Q: What does r2SCAN+rVV10 give for one H2 molecule in Ta₂O₅ in non-crystalline form (in the ring of 5 Ta and 5 O forming one cell's limiting constriction, whose centre lies 1.48 Å from the nearest atom of the undistorted network, shortest contact 2.12 Å for H···O) (remark: a learned potential made the glass)?
A: The length of the hop over the barrier is 3.8 Å, the largest net move of an atom of the glass in the hop over the barrier is 0.3 Å, the barrier of that single hop from its shallower side (at coarser settings) is 0.40 eV and the barrier of that single hop from its deeper side (at coarser settings) is 0.74 eV.

Q: What does r2SCAN+rVV10 give for one H2O molecule in amorphous Si4O5N2 (at one cell's bottleneck, in a ring of 9 Si, 2 N and 7 O atoms, centred 2.12 Å from the nearest atom of the undisturbed glass, closest contact O to Si 2.03 Å) (remark: a learned potential made the glass; for the intact gas, which may also react with the glass; a lower path may be missing; the top is approximate, as no saddle converged)?
A: The length of the hop over the barrier is 3.1 Å, the largest net move of an atom of the glass in the hop over the barrier is 0.2 Å, the barrier of that single hop from its shallower side (at coarser settings) is 0.35 eV and the barrier of that single hop from its deeper side (at coarser settings) is 0.41 eV.

Task: estimate the r2SCAN+rVV10 result for one HF molecule in non-crystalline SiO₂ with 1 mol of OH per 6 mol of Si (simulation cell Si₃₆O₇₅H₆) (in the ring of 11 Si and 11 O forming one cell's limiting constriction, whose centre lies 1.67 Å from the nearest atom of the undistorted network, shortest contact 1.47 Å for H···O) (remark: the glass is a bond-switching model).
Answer: length of the hop over the barrier 2.0 Å, largest net move of an atom of the glass in the hop over the barrier 1.7 Å, barrier of that single hop from its shallower side (at coarser settings) 0.05 eV and barrier of that single hop from its deeper side (at coarser settings) 0.65 eV

Q: What does r2SCAN+rVV10 give for one H2O molecule in low-k organosilicate glass (SiCOH) with a 1:3 CH3:Si ratio (Si₃₀C₁₀O₅₅H₃₀ supercell) (closest guest–host pair H···O at 1.95 Å, in one cell's bottleneck centred 0.85 Å from the nearest atom of the glass without the guest) (remark: the glass is a bond-switching model; a lower path may be missing)?
A: The length of the hop over the barrier is 1.4 Å, the largest net move of an atom of the glass in the hop over the barrier is 1.5 Å, the barrier of that single hop from its shallower side (at coarser settings) is 0.08 eV and the barrier of that single hop from its deeper side (at coarser settings) is 0.10 eV.

Task: estimate the r2SCAN+rVV10 result for one H2O molecule in HfSiO₄ in non-crystalline form (closest guest–host pair H···O at 1.71 Å, in one cell's bottleneck centred 1.93 Å from the nearest atom of the glass without the guest) (remark: a learned potential made the glass; for the intact gas, which may also react with the glass; the gas only turns or shifts at the saddle; the barrier is only a lower bound for its path).
Answer: length of the hop over the barrier 0.4 Å, largest net move of an atom of the glass in the hop over the barrier 0.2 Å, barrier of that single hop from its shallower side (at coarser settings) 1.91 eV and barrier of that single hop from its deeper side (at coarser settings) 1.93 eV

Q: What does r2SCAN+rVV10 give for one H2 molecule in Al₂O₃ in non-crystalline form (in the ring of 4 Al and 4 O forming one cell's limiting constriction, whose centre lies 1.88 Å from the nearest atom of the undistorted network, shortest contact 1.99 Å for H···O) (remark: a learned potential made the glass)?
A: The length of the hop over the barrier is 3.7 Å, the largest net move of an atom of the glass in the hop over the barrier is 0.2 Å, the barrier of that single hop from its shallower side (at coarser settings) is 1.35 eV and the barrier of that single hop from its deeper side (at coarser settings) is 1.37 eV.

Task: estimate the r2SCAN+rVV10 result for one He atom in OSG network (SiCOH) of composition Si₃₂C₁₆O₄₈H₃₂ whose bridging units are 25% CH₂ (one cell's bottleneck, ring composition 8 Si, 2 C, 6 O, center 1.22 Å from the nearest unperturbed host atom, shortest guest–host distance 2.13 Å (He–H)) (remark: the glass is a bond-switching model).
Answer: length of the hop over the barrier 7.6 Å, largest net move of an atom of the glass in the hop over the barrier 0.0 Å, barrier of that single hop from its shallower side (at coarser settings) 0.23 eV and barrier of that single hop from its deeper side (at coarser settings) 0.24 eV

Task: estimate the r2SCAN+rVV10 result for one Xe atom in non-crystalline SiCN hydrogenated to 21 at.% H (cell formula Si₄₆N₃₂C₂₆H₂₈) (one cell's bottleneck, ring composition 10 Si, 5 C, 5 N, center 1.66 Å from the nearest unperturbed host atom, shortest guest–host distance 2.37 Å (Xe–H)) (remark: the glass is a bond-switching model; counted from a lower form of the glass).
Answer: length of the hop over the barrier 5.2 Å, largest net move of an atom of the glass in the hop over the barrier 0.7 Å, barrier of that single hop from its shallower side (at coarser settings) 0.03 eV and barrier of that single hop from its deeper side (at coarser settings) 4.26 eV

Q: What does r2SCAN+rVV10 give for one H2 molecule in amorphous Si3N4 (at one cell's bottleneck, in a ring of 4 Si and 4 N atoms, centred 1.8 Å from the nearest atom of the undisturbed glass, closest contact H to Si 1.87 Å) (remark: a learned potential made the glass; for the intact gas, which may also react with the glass)?
A: The length of the hop over the barrier is 6.1 Å, the largest net move of an atom of the glass in the hop over the barrier is 0.4 Å, the barrier of that single hop from its shallower side (at coarser settings) is 1.41 eV and the barrier of that single hop from its deeper side (at coarser settings) is 2.36 eV.

Q: What does r2SCAN+rVV10 give for one Ar atom in normal-density amorphous SiO₂ generated by bond switching (in the ring of 8 Si and 8 O forming one cell's limiting constriction, whose centre lies 2.03 Å from the nearest atom of the undistorted network, shortest contact 2.62 Å for Ar···O) (remark: the glass is a bond-switching model)?
A: The length of the hop over the barrier is 6.1 Å, the largest net move of an atom of the glass in the hop over the barrier is 0.1 Å, the barrier of that single hop from its shallower side (at coarser settings) is 1.45 eV and the barrier of that single hop from its deeper side (at coarser settings) is 1.45 eV.

Task: estimate the r2SCAN+rVV10 result for one NH3 molecule in hydrogenated amorphous SiC with 42 atomic percent hydrogen (simulated as Si₄₀C₄₄H₆₀) (at the bottleneck in one periodic cell, closest contact 1.65 Å between H of the gas and H of the glass, opening centred 1.63 Å from the nearest atom of the undisturbed structure) (remark: the glass is a bond-switching model; a lower path may be missing).
Answer: length of the hop over the barrier 3.8 Å, largest net move of an atom of the glass in the hop over the barrier 2.2 Å, barrier of that single hop from its shallower side (at coarser settings) 0.27 eV and barrier of that single hop from its deeper side (at coarser settings) 1.14 eV

Task: estimate the r2SCAN+rVV10 result for one CH4 molecule in borophosphosilicate glass (Si₂₈B₆P₄O₇₅, B:P:Si = 3:2:14) (at the limiting constriction of one cell, ringed by 7 Si, 1 B, 3 P and 11 O atoms, centre 2.22 Å from the nearest atom of the unperturbed matrix, nearest contact H–O at 2.15 Å) (remark: the glass is a bond-switching model).
Answer: length of the hop over the barrier 3.9 Å, largest net move of an atom of the glass in the hop over the barrier 0.7 Å, barrier of that single hop from its shallower side (at coarser settings) 0.51 eV and barrier of that single hop from its deeper side (at coarser settings) 0.94 eV

Task: estimate the r2SCAN+rVV10 result for one N2 molecule in HfO₂ in non-crystalline form (closest guest–host pair N···Hf at 2.22 Å, in one cell's bottleneck centred 1.59 Å from the nearest atom of the glass without the guest) (remark: a learned potential made the glass; bonds of the glass change; for the intact gas, which may also react with the glass; the gas only turns or shifts at the saddle; a lower path may be missing).
Answer: length of the hop over the barrier 0.1 Å, largest net move of an atom of the glass in the hop over the barrier 1.2 Å, barrier of that single hop from its shallower side (at coarser settings) 0.07 eV and barrier of that single hop from its deeper side (at coarser settings) 0.46 eV

Task: estimate the r2SCAN+rVV10 result for one Xe atom in amorphous hydrogenated silicon nitride (SiN:H) with 20 atomic percent hydrogen (simulation cell Si₄₄N₆₂H₂₆) (bottleneck in one glass cell, ring composition 7 Si + 7 N, center-to-nearest-atom distance 1.38 Å in the unperturbed host, shortest contact r(Xe···H) = 2.28 Å) (remark: the glass is a bond-switching model; bonds of the glass change).
Answer: length of the hop over the barrier 3.8 Å, largest net move of an atom of the glass in the hop over the barrier 3.0 Å, barrier of that single hop from its shallower side (at coarser settings) 0.31 eV and barrier of that single hop from its deeper side (at coarser settings) 4.99 eV

Q: What does r2SCAN+rVV10 give for one Ne atom in sp²-bonded amorphous phase of BN (in the ring of 7 B and 7 N forming one cell's limiting constriction, whose centre lies 2.01 Å from the nearest atom of the undistorted network, shortest contact 2.27 Å for Ne···N) (remark: the glass is a bond-switching model)?
A: The length of the hop over the barrier is 7.6 Å, the largest net move of an atom of the glass in the hop over the barrier is 0.2 Å, the barrier of that single hop from its shallower side (at coarser settings) is 0.95 eV and the barrier of that single hop from its deeper side (at coarser settings) is 2.12 eV.

Task: estimate the r2SCAN+rVV10 result for one NO molecule in organosilicate glass (SiCOH) with CH3/Si = 2/3 (Si₂₇C₁₈O₄₅H₅₄ model) (closest guest–host pair N···H at 2.51 Å, in one cell's bottleneck centred 1.68 Å from the nearest atom of the glass without the guest) (remark: the glass is a bond-switching model; the search can miss sites where the gas takes an electron or reacts; one of the path's saddles is unconfirmed, so the barrier may be too low; the top is approximate, as no saddle converged).
Answer: length of the hop over the barrier 3.9 Å, largest net move of an atom of the glass in the hop over the barrier 1.9 Å, barrier of that single hop from its shallower side (at coarser settings) 0.06 eV and barrier of that single hop from its deeper side (at coarser settings) 0.22 eV